compound; symmetry; functional; E_f [eV per atom]; experiment
trigonal palladium thiophosphate (Pd3P2S8); P-3m1; r2SCAN meta-GGA; -0.40; -
rutile GeO2; P42/mnm; B3LYP; -1.64; formation enthalpy -580 kJ/mol (tetragonal, 298 K)
monoclinic Pb7O4(BO3)Br3; C2/c; optB86b-vdW; -1.39; -
hexagonal rhenium tetraboride (ReB4); P63/mmc; BEEF-vdW; -0.18; -